Calculated properties

Q: What does r²SCAN with semicore states give for a Ga atom (bonded to 4 O at 1.83 to 1.87 Å) (the higher in coupling of 2 such) in amorphous Ga-Zn oxide (Ga:Zn = 2:1) (defect-free, quenched sample 5) (remark: such values missed their lab check; a learned potential made the glass)?
A: The ⁷¹Ga C_Q is 15.3 MHz.

Task: estimate the r²SCAN+rVV10 result for α-quartz SiO2(10-10) with 7.6 vicinal silanols per nm², after replacing 7.6 OH per nm² by Cl (simulation cell with a 1.31 nm² cross-section parallel to the surface) (remark: from a provisional projection).
Answer: mean Cl-Si ICOHP for added chlorine bonded to 1 Si -8.35 eV and ICOBI_avg (Cl–Si) for added Cl with 1 Cl–Si bonds 0.92